Computed values

4H-SiC:Sn (P63mc, [Sn] = 3.0×10²¹ cm⁻³, 6.25% of C sites), periodic array of neutral dopants, site beside 4 Si (hexagonal), at the undoped r2SCAN lattice, site symmetry 3m; r2SCAN (remark: not checked against measurements; another form is close in energy, and other methods may prefer it); relative change in lattice parameter c on relaxing the cell: 3.357 %; lattice strain perpendicular to the c axis upon cell relaxation: 1.731 %; relative change in lattice parameter per unit dopant concentration: 7.52 Å^3; calculated energy gap change attributable purely to doping-induced lattice strain: -0.079 eV
amorphous Ga2O3, O atom (neighbours Ga at 1.88 Å (which has 3 O), Ga at 1.92 Å (5 O), Ga at 1.93 Å (5 O); 2.9 Å from the defect) at an O vacancy (charge +1; the missing O was bonded to 3 Ga; nearest metals Ga at 1.8 Å, Ga at 1.9 Å, Ga at 2.2 Å, Ga at 3.4 Å and Ga at 3.5 Å); LAK on r²SCAN geometries (remark: not checked against measurements; a learned potential made the glass; this form is never the stable one in HSE06); ¹⁷O isotropic hyperfine coupling constant: -62.0 MHz; principal ¹⁷O hyperfine coupling constant of smallest magnitude: -48.3 MHz; intermediate-magnitude principal value of the ¹⁷O hyperfine tensor: -48.6 MHz; largest-magnitude principal component of the oxygen-17 hyperfine interaction: -89.2 MHz
GaN(10-10) with all outermost Ga and N atoms singly capped by F and H respectively, etch step *NH + HBr(g) → Br (on 1 Ga) + *NH-H (HBr splitting its H-Br bond), 0.99 nm² slab model; HSE06-D3(BJ)//r²SCAN+rVV10 (remark: not checked against measurements); ΔE‡ relative to the adsorbed reactants: 2.00 eV; energy of the transition state with respect to the infinitely separated reactants: 1.48 eV; ΔE‡_rev: 0.65 eV
3C-SiC (space group F-43m), Ge on C's site, charge +2, 2 unpaired electrons; r2SCAN (remark: rough, as its electronic state depends on the k-points); nearest-neighbor Ge–Si distance: 2.18 angstrom; radial force constant of the shortest Ge–Si pair: 17.6 eV/Å²; Ge–Si distance (2nd to 4th nearest Si atoms): 2.24 angstrom; Ge–Si stretching force constant for the 2nd to 4th nearest Si atoms: 10.4 eV/Å²
H2S adsorbed on bare W(110), coverage 0.88 per nm², reacted: split into S (on W) and 2 × H (on W), 2 S-H bonds opened; rev-vdW-DF2 (remark: the same calculation in r2SCAN+rVV10 missed its lab check; other products may be lower); reactive chemisorption energy, gas-phase reference (negative = exothermic): -4.59 eV
O-covered Mo(110) (0.50 ML, threefold sites, 2×1), C atom (bonded to 3 H and C) of intact adsorbed EtOH, coverage 0.89 × 10¹⁴ cm⁻²; r²SCAN ΔSCF on r²SCAN+rVV10 geometries (remark: not checked against measurements); initial-state part of the C 1s shift (relative to C bonded to 3 H and C in gaseous EtOH, after adding the adsorbate-free surface's work function): 1.67 eV
carbon (space group Fd-3m, #227), As_C at the ISF on the (111) plane, charge state +1; r²SCAN (VASP); Bader charge of As at the site nearest the fault plane: 1.6 e; minimum As–C separation for the site nearest the fault plane: 1.774 angstrom; As off-site displacement (site nearest the fault plane): 0.01 angstrom; arsenic Bader net charge away from the fault (bulk-like site): 1.6 e; shortest As–C bond length far from the fault: 1.767 angstrom; As off-site displacement (far from the fault plane): 0.00 angstrom
amorphous Al2O3 surface at a coverage of 7.2 OH per nm², F atom (in a molecule with no bond to the surface; bonded to C; one of 3 alike) of intact adsorbed CF3COOH, coverage 0.90 × 10¹⁴ cm⁻²; PBEsol ΔSCF on r²SCAN+rVV10 geometries (remark: not checked against measurements; one small patch, and a learned potential made the glass; the surface is metastable, as it has a lower form; at best metastable, as a reacted form is lower); F 1s XPS chemical shift referenced to the F atom bonded to C in the free CF3COOH molecule: -1.07 eV
α-cristobalite SiO2(101) with 4.9 single silanols per nm², C atom (in C2H2; bonded to H and C, and to Si of the surface) of reacted C2H2 (turned into C2H3O (with OH from the slab, on Si)), coverage 0.61 per nm²; PBEsol ΔSCF on r²SCAN+rVV10 geometries (remark: not checked against measurements; other products may be lower); ΔBE(C 1s) vs. C bonded to H and C in C2H2(g): -1.82 eV
clean Ru(0001), bis(diethylamino)silane adsorbed on a full inhibitor layer of aniline (bound by aniline → C6H6N* + ½ H2; 1.9 per nm²), slab cell with a surface area of 1.57 nm²; transition-state theory on optB88-vdW//r²SCAN+rVV10 (remark: not checked against measurements; with estimated vibrations); k_B T² d ln k_des/dT for molecular desorption at 250 °C: 1.98 eV; log10 of the rate constant for non-dissociative desorption in s⁻¹ at 150 °C: -3.1; log10 of the rate constant for non-dissociative desorption in s⁻¹ at 250 °C: 1.5; log10 of the rate constant for non-dissociative desorption in s⁻¹ at 350 °C: 4.5
Ge-substituted GaAs (F-43m, Ga-site dopant fraction 6.25%, dopant concentration 1.4×10²¹ cm⁻³), neutral dopants arranged periodically, fixed undoped r2SCAN cell, without spin-orbit interaction; TASK on r²SCAN geometries (remark: not checked against measurements); number of delocalised electrons contributed per dopant: 1
a Ga dangling bond (backed by three N) near the interface of SiO2 on the polar faces of GaN, 0.7 Å into the GaN from interface 1, the Ga face, (0001), of GaN against SiO2, total charge 0, reaction: among the atoms of Ga• + HF, a step that breaks Ga-O, Ga-F, Ga-O and O-H and forms Ga-F and H-H; HSE06 + transition-state theory with a kT/h prefactor (remark: one path at one site in one model; a more direct path may be much lower; an end point may not be fully relaxed; may include a change elsewhere in the stack; more than one step, with one saddle converged; not checked against measurements); decadic logarithm of the ZPVE-corrected rate constant of the reverse reaction in s⁻¹ at 125 °C: 2.9; decadic logarithm of the ZPVE-corrected rate constant of the reverse reaction in s⁻¹ at 400 °C: 7.2
SrTiO3 perovskite (2 Y_Sr + 1 Sr vacancy per 4 f.u.), most stable of the arrangements considered, mechanically free, symmetry Pm, pseudocubic a, b, c from shortest to longest; PBEsol on r²SCAN+rVV10 geometries (remark: not checked against measurements); avg. Ti Born effective charge (BEC, aa component): 6.08 e; average Born effective charge of Ti along the b axis: 6.04 e; mean cc component of the Born effective charge tensor of Ti: 6.68 e; avg. O Born effective charge (BEC, aa component): -2.88 e; average Born effective charge of O along the b axis: -2.89 e; mean cc component of the Born effective charge tensor of O: -3.05 e
TMA precursor adsorbed on bare TiC(100), adsorbed without dissociation, 0.82/nm²; vdW-DF2; d_min(Al_ads-C_surf): 2.14 angstrom
gaseous ReOF3⁺, doublet, cation of: trifluorooxorhenium; ωB97X-D3(BJ); zero-point vibrational energy (ZPVE): 0.279 eV; lowest harmonic vibrational frequency: 110 cm-1; highest vibrational frequency in the harmonic approximation: 1176 cm-1
electron-attachment-induced fragmentation of vapor-phase HfHCl into HfCl⁻ and neutral H; CCSD(T)//ωB97X-D3(BJ) (remark: not checked against measurements); minimum energy thermochemically required for the reaction at 0 K: 2.43 eV
the reaction Ta(NH2)Cl3* → Ta(HCl)(NH)Cl2* on N-terminated ε-TaN(10-11); harmonic transition-state theory on r²SCAN+rVV10//rev-vdW-DF2 (remark: the same calculation in rev-vdW-DF2 missed its lab check on barriers); log10(k_1/s⁻¹), forward step, T = 200 °C: -5.3; log10(k_1/s⁻¹), forward step, T = 300 °C: -2.0; log10(k_1/s⁻¹), forward step, T = 400 °C: 0.3; log10 k_r (s⁻¹) for the reverse reaction at 300 °C: 6.7
an As dangling bond (backed by two Ga and one Al) near the interface of Al2O3 on As-terminated GaAs(001), 1.0 Å into the GaAs from interface 2, the lower As-terminated (001) face of GaAs against Al2O3, total charge 0, reaction: As• + H2 → As-H + H; HSE06 (remark: one path at one site in one model; the released atom ends up bonded, not free; not checked against measurements); energy of the initial state relative to the neutral passivated site alone and a free H atom: -1.48 eV; energy of the transition state relative to the neutral passivated site alone and a free H atom: -0.90 eV
substitutional Al on the Hf site in the TaC(001)/m-HfO2(001)/TaC(001) metal–insulator–metal stack, mixed C/O site (1 C, 5 O), 2.2 Å from the electrode's outermost plane at interface 1, 7.5×10¹³ cm⁻²; HSE06 (remark: one site in one model; only its sign was checked against measurements); electron Schottky barrier shift (positive if the effective work function rises): 0.16 eV
bare AlN(10-10), band of the rock of CH3 bonded to Si (the highest in wavenumber of 3 such; one mode per cell) at the reacting site after the step SiMe3(NMe2) → SiMe3* + NMe2*, 0.9 nm² cell; PBEsol (remark: the product may have lower forms); harmonic frequency: 843 cm-1
chlorine substituting for oxygen in amorphous InGaZnO4, on a host O site, original nearest neighbours Ga (1.89 Å), Ga (1.89 Å) and In (2.20 Å); HSE06 (relaxed in HSE06) (remark: a learned potential made the glass; not checked against measurements; one site in one model); (−/+) charge transition level below the CBM: -0.75 eV
an adlayer of OH on Si-terminated TaSi2(10-12), 1.53 nm² cell; rev-vdW-DF2 (remark: not checked against measurements; the surface itself rearranges; may be far too high, as forms that rebuild the surface were set aside); E_f per adsorbate at 13.8 nm⁻² (average, referenced to H2O(g) and H2(g)): -1.03 eV; E_f per adsorbate at 17.7 nm⁻² (average, referenced to H2O(g) and H2(g)): -0.91 eV
filled beta-Mn-type Mo3Pd2N, r2SCAN-relaxed structure; HSE06 + Boltzmann transport with a constant relaxation time (remark: the same calculation in r2SCAN missed its lab check on Hall coefficients for a constant mean free path; the mean Hall coefficient's sign depends on the scattering that is assumed); 295 K ordinary Hall coeff. (low field, − for electrons, + for holes): 5.70 ×10⁻¹⁰ m³/C
hydroxylated wurtzite ZnO(0001), with 5.6 bridging OH per nm², surface Zn atom (bonded to 4 O; 1.3 Å below the adsorbate-free surface's top heavy atom; one of 2 alike) beside the adsorbed product of the step O-ZnEt* + O3 → O-Zn(OOOEt)* (earlier: ZnEt2 binds at O-H and loses Et as C2H6), coverage 0.92 per nm²; r²SCAN+rVV10 (remark: the slab has an unscreened polarization field; the product may have lower forms); smallest bond length d(Zn–O): 1.97 angstrom; length of the longest zinc–oxygen bond: 2.03 angstrom
copper, migration of the boron interstitial, path: the lowest for long-range travel; PBEsol (remark: this method missed its lab check); migration volume (positive if pressure raises the barrier): 1.6 Å^3; strain derivative of the migration barrier for biaxial strain in the (111) plane (tensile positive), minimum over orientations: -128 meV/%; rate of change of the diffusion barrier with equibiaxial tensile strain in the (111) plane, highest value over orientations: 87 meV/%; smallest signed change in migration barrier per unit tensile strain over all orientations, uniaxial stress along [100]: -23 meV/%; (∂E_m/∂ε)_max over orientations, uniaxial stress along [100], tension positive: 38 meV/%
the gas-phase ion-pair formation e⁻ + MoO2Cl2(OMe2) → MoO2Cl(OMe2)⁺ + Cl⁻ + e⁻; B2GP-PLYP-D3(BJ)//ωB97X-D3(BJ) (remark: not checked against measurements); minimum energy thermochemically required for the reaction at 0 K: 7.12 eV
a-Ta2O5 with a surface OH coverage of 4.7 per nm², reaction O-H* + MoO2Cl2 → O-MoO2Cl* + HCl at a full inhibitor layer of bis(dimethylamino)dimethylsilane (bound by SiMe2(NMe2)2 + H* → SiC4H12N* + C2H7N; 3.1 per nm²), slab cell with a surface area of 1.27 nm²; HSE06-D3(BJ)//r²SCAN+rVV10 (remark: not checked against measurements; an unconfirmed saddle; one patch of a glass that a learned potential made; the slab has a lower form); energy of the transition state with respect to the separated reactants: 0.43 eV; transition-state energy relative to the adsorbed state: 1.35 eV; shift of the transition-state energy by the inhibitor, inhibited less uninhibited surface, each at its best site: 1.81 eV
thermally activated atomic layer deposition of CoSi on (100)-oriented, Co/Si-terminated CoSi via alternating pulses of Co(acac)3 (first) and SiH4 (second), doses: 10 Pa for 2 s then 100 Pa for 10 s, with 5 s purges, acac: acetylacetonate; a mean-field microkinetic model on rev-vdW-DF2 (worse than guessing on published processes) (remark: this model missed its lab check; the model has no sink for the precursor's carbon, so any that stays limits growth; no growth of CoSi, with solid SiO2 favoured; that may be false, as this functional puts deposition too far uphill); net Co GPC at 200 °C: 0.00 atoms/nm²; net Si GPC at 200 °C: 0.00 atoms/nm²
gas-phase dissociative ionization e⁻ + As(OEt)3 → As(OEt)2⁺ + OEt + 2 e⁻; ωB97M-V//ωB97X-D3(BJ) (remark: not checked against measurements; a structure keeps a stray imaginary mode); minimum energy thermochemically required for the reaction at 0 K: 9.99 eV
gas-phase dissociative ionization e⁻ + Sn(nBu)Cl3 → SnCl3 + nBu⁺ (rearranged) + 2 e⁻; r²SCAN-D4//ωB97X-D3(BJ) (remark: not checked against measurements); minimum energy thermochemically required for the reaction at 0 K: 9.63 eV
interstitial H in a non-crystalline In-Ga-Zn mixed oxide (In:Ga:Zn = 10:1:1 by moles of metal), H attached to In (1.81 Å) and a second In (2.02 Å), 2.74 Å from the closest O, charge state q = -1; r2SCAN (remark: a learned potential made the glass; this method's wavenumbers just missed their lab check); maximum harmonic vibrational wavenumber of H: 1491 cm-1; H Bader charge: -0.42 e
clean Ir(111), reaction Cu(acac)2 → Cu(acac)* + acac* (dissociative adsorption), lateral cell area of 1.02 nm²; r²SCAN+rVV10 (remark: crowded by its periodic images; the saddle covers only a later part of the step); transition-state interatomic distance of the Cu–O bond broken in the reaction, smaller of two values: 2.31 angstrom; TS bond length of the longer of the two Cu–O bonds that are cleaved: 3.58 angstrom; lower bound on ν_imag at the transition state: 73 cm-1